Simulation summary

| Compound | Symmetry | Functional | Result | measured |
|---|---|---|---|---|
| NbS2Br2 | P-1 | r2SCAN+rVV10 | formation energy from the elements -1.01 eV/atom | - |
| Th2RuPdPb | Pmc21 | DFT-PBEsol | cell volume per atom 23.0 A^3/atom | - |
| Ag2BeCl4 | Fd-3m | a fit to the RPA's screening (on r2SCAN's bands) | inverse range of the dielectric screening 1.34 Å⁻¹ | - |
| Ce2CoGe | Amm2 | DFT-r2SCAN | cell volume per atom 22.6 A^3/atom | - |
| ScAg4 | I4/m | r2SCAN+rVV10 | formation energy from the elements -0.19 eV/atom | - |
| Zr5Ga4(11-22) surface | P63/mcm | DFT-r2SCAN | surface energy per unit area 1.68 J/m^2 | - |
| Cu4I3Cl | P-43m | r2SCAN+rVV10 | cell volume per atom 24.7 A^3/atom | - |
| CrB | Cmcm | DFT-r2SCAN | crystal density 6.31 g/cc; E_compound − E_competing phases 6 meV per atom; cohesive energy per atom 5.26 eV/atom; DOS at EF 0.53 per eV per atom | density 6.17 g/cm³ (orthorhombic) |
| AlGaIn2Sb4 with −0.7% applied strain | - | DFT-PBEsol | excess energy over the binary phases 12.2 meV per atom | - |
| Ag2PdTiO6 | C2/m | rev-vdW-DF2 | crystal density 5.71 g/cc; E_compound − E_competing phases 201 meV per atom | - |
| Si(111) surface with 2/3 ML CH3 and 1/3 ML Br | - | r2SCAN | surface ionization potential 4.71 eV; electron affinity energy 3.95 eV | - |
| SrGaSiH | P3m1 | DFT-HSE06 | theoretical band gap 0.93 eV | - |